First-principles data

LAK on r2SCAN geometries run on amorphous indium gallium zinc oxide with an atomic ratio of In:Ga:Zn = 1:4:1, O atom (bonded to 2 In and 1 Ga; 4.00 Å from the defect) at an O vacancy (charge 0; the missing O was bonded to 3 Ga; nearest metals Ga at 2.2 Å, Ga at 2.3 Å, Ga at 2.3 Å, Zn at 2.8 Å and Ga at 3.1 Å) (remark: such values missed their lab check; a learned potential made the glass; includes a lasting rearrangement of the glass) finished: ¹⁷O QCC (C_Q) = 5.00 MHz
DFT-HSE06 run on h-BN, Be-C pair (Be_B–C_B), at the measured lattice, charge -1, spin 1/2, about Cs symmetry, nucleus: B with 3 N at 1.44 to 1.45 Å, 2.47 Å from the atom with the most spin (remark: in a test radical the isotropic part was over 25% off the all-electron value) finished: smallest-magnitude principal value of the ¹¹B hyperfine tensor = -0.35 MHz, boron-11 HFC principal value (second largest in magnitude) = 1.57 MHz, largest-magnitude principal value of the ¹¹B hyperfine tensor = 7.64 MHz, core-polarization contribution to the ¹¹B isotropic hyperfine coupling constant = -4.12 MHz
DFT-PBEsol run on WSi2, (4 3 -1) facet, C11b structure, unreconstructed step vicinal to (110), PBEsol rank-2 edge termination at midway chemical potentials, lowest coordination on Si (5 neighbours), nonstoichiometry +1 Si per period vs. bulk and terraces (remark: not checked against measurements) finished: surface formation energy (chemical potentials midway between the pure elements' limits) = 2.65 J m⁻²
DFT-HSE06 run on ZnTe [F-43m, cubic], Co-for-Zn substitution (Co_Zn), lowest-energy structure taken separately for each charge (remark: not checked against measurements) finished: relaxation volume in charge state 0 = -1.5 Å³, slope of the defect formation energy versus biaxial strain in the (001) plane (tensile positive) for charge state 0 = 4 meV/%, dE_f/dε (uniaxial stress ∥ [110], tensile ε > 0, q = 0) = 2 meV/%
DFT-r2SCAN run on amorphous In-Ga-Zn oxide (In:Ga:Zn = 3:1:1), O atom (bonded to 2 In and 2 Zn; to 2 In and 1 Zn without the defect; 2.44 Å from the defect) at an O vacancy holding one H (charge +1; as H on metal; the missing O was bonded to 2 In and 2 Zn; nearest metals Zn at 1.5 Å, In at 2.2 Å, In at 2.3 Å, Zn at 2.3 Å and Zn at 3.4 Å) (remark: not checked against measurements; a learned potential made the glass; without the cell's charged background, about 0.2 eV higher per unit of positive charge; with the core hole its sign may differ) finished: O 1s XPS binding energy shift (initial-state approximation) referenced to the mean of all O sites in the defect-free film = -0.14 eV, initial-state oxygen 1s core-electron binding energy minus that of the same atom without the defect = 0.05 eV
rev-vdW-DF2 run on SiBrN(CH3)2 on a C54 TiSi2(131) surface terminated by both Si and Ti atoms (indexed with a < b < c) (remark: a pose with a barely broken bond is lower; some starts fell apart, so it may be short-lived) finished: smallest bond length between N of the adsorbate and Ti of the surface = 2.26 angstrom, d_min(Si_ads-Si_surf) = 2.51 angstrom, smallest bond length between Si of the adsorbate and Ti of the surface = 2.57 angstrom, smallest bond length between Br of the adsorbate and Ti of the surface = 2.67 angstrom, longest C-N bond length in the adsorbate = 1.49 angstrom, N–Si bond length in the adsorbate = 1.84 angstrom
r2SCAN+rVV10 with HSE06 band edges run on 2H-MoTe2 [P6_3/mmc, hexagonal], Bi-for-Mo substitution (Bi_Mo) (remark: a charge may not be stable; such peaks were too low in GaN; this method missed its lab check on levels) finished: luminescence band maximum for radiative capture of a hole by the defect with charge -1 = 0.48 eV
rev-vdW-DF2 run on reaction Sc(MeCp)3* → Sc(cyclo[C(CH2)CHCHCHCH])(MeCp)2* + H* on Al/Sc-terminated Al3Sc(111) precovered with 3.4 C2H5 per nm², periodic surface cell of 2.03 square nanometres (remark: this method missed its lab check on clean surfaces' barriers; the surface itself rearranges; the layer rearranges into a higher form than its reference, and a lower one may exist; any barrier to entering the layer is left out) finished: transition-state energy relative to the gas-phase reactant = 0.27 eV
HSE06 on r2SCAN geometries run on amorphous Ga-Zn oxide (Ga:Zn = 5:1), O atom (bonded to 3 Ga at 1.81 to 1.96 Å), defect-free, quenched sample 4 (remark: such values missed their lab check; a learned potential made the glass) finished: ¹⁷O QCC (C_Q) = 5.44 MHz
optB88-vdW//rev-vdW-DF2 run on reaction Ru(dmpd)2* → Ru(CH3C(CH2)CHC(CH2)CH2)(dmpd)* + H* on Ru(10-15) precovered with 1.2 dmpd per nm², 1.69 nm² cell, dmpd: 2,4-dimethylpentadienyl (remark: the same calculation in rev-vdW-DF2 missed its lab check on clean surfaces' barriers; an adsorbed state may be short-lived) finished: energy barrier for the surface reaction from the adsorbed initial state = 0.40 eV
rev-vdW-DF2//r2SCAN+rVV10 run on clean m-ZrO2(-111), etch step SF6(g) → F (on 1 Zr) + F (on 2 Zr) + SF4 (on 1 Zr), where the SF4 is held only through its F, with no bond from its S to the surface (SF6 breaking its S-F bond), in-plane supercell area: 1.33 nm2 (remark: not checked against measurements) finished: net energy change ΔE from infinitely separated reactants to the lowest-energy product structure found for the same dissociation (whether or not bonded as in the equation) = -1.81 eV
DFT-HSE06 run on zincite (ZnO), Te-for-O substitution (Te_O), spin-polarized, total moment 0 μB at charge state +6 and 1 μB at charge state +5 (remark: the same atoms are lower as another defect; it has rearranged away from the named sites; one charge is never the lowest (negative U); an unsure charge correction; one vibration describes it poorly; such barriers missed their lab check, and real ones can be far lower) finished: classical activation energy for hole capture at charge +5, from the CC diagram = 0.41 eV